Calculated properties

| formula | system | theory | remark | quadrupole coupling C_Q of ¹⁷O [MHz] |
|---|---|---|---|---|
| amorphous mixed oxide of indium, gallium and zinc in the atomic proportions 1:1:2 | O atom (bonded to 2 In and 2 Zn at 1.91 to 2.20 Å), defect-free, quenched sample 3 | r²SCAN with semicore states | such values missed their lab check; a learned potential made the glass; the sign means little, as η is near 1 | -1.80 |
| amorphous InGaZnO₄ | O atom (bonded to 1 In, 1 Ga and 1 Zn; 3.22 Å from the defect) at an O vacancy (charge +2; the missing O was bonded to 1 In, 1 Ga and 1 Zn; nearest metals In at 2.2 Å, Ga at 2.4 Å, Zn at 2.7 Å, Zn at 2.8 Å and In at 3.2 Å) | LAK on r²SCAN geometries | such values missed their lab check; a learned potential made the glass; the sign means little, as η is near 1 | 5.44 |